Zn$_2$Cl$_3$Br (Pmm2) by r2SCAN+D3(BJ) -> lowest optical phonon frequency at Γ (imaginary shown as negative) 34.84 cm-1
AuBr$_3$ (P$\bar{1}$), at 4.5 GPa by HSE06+D3 -> lowest optical phonon frequency at Γ (imaginary shown as negative) 50.65 cm-1
SnGe$_4$Se$_4$Te (R3m) by rVV10 -> lowest optical phonon frequency at Γ (imaginary shown as negative) 33.91 cm-1
SeOF$_2$ (P2$_1$/m) by PBEsol+D3 (remark: doubtful: it relaxed to a cell whose proportions differ from the given one's by over 8%) -> lowest optical phonon frequency at Γ (imaginary shown as negative) 69.40 cm-1
wurtzite ZnO (P63mc), +1% uniaxial strain along [1-100] by r²SCAN -> lowest optical phonon frequency at Γ (imaginary shown as negative) 92.00 cm-1, lattice thermal conductivity (κ$_{xx}$ + κ$_{yy}$ + κ$_{zz}$)/3 at 300 K 48.79 W/m·K, κ$_L$ perpendicular to c at 300 K 47.42 W/m·K, c-axis phonon thermal conductivity κ$_{ph}$ at T = 300 K 51.55 W/m·K, lattice thermal conductivity (κ$_{xx}$ + κ$_{yy}$ + κ$_{zz}$)/3 at 300 K with one isotope per element 54.12 W/m·K [measured: unstrained ZnO (P63mc): thermal conductivity 54 W/(m K) (single crystal, along c, 300 K); unstrained ZnO (wurtzite, P63mc): thermal conductivity 0.54 W/(cm K) (300 K), thermal conductivity 60 W/(m K) (in the basal plane)]
Rb$_2$CdF$_2$Cl$_2$ (I4/mmm), at 1.5 GPa by PET-MAD-S 1.6+D3(BJ) (machine-learned potential) -> lowest optical phonon frequency at Γ (imaginary shown as negative) 58.65 cm-1
SnSi$_3$ (Imm2), uniaxially strained by +0.8% along [001] by HSE -> lowest optical phonon frequency at Γ (imaginary shown as negative) 51.40 cm-1
Cs$_2$Na$_3$H$_5$ (C2/m) by r²SCAN -> lowest optical phonon frequency at Γ (imaginary shown as negative) 47.49 cm-1, average high-frequency dielectric constant 3.023, zero-frequency electronic refractive index (directional average) 1.739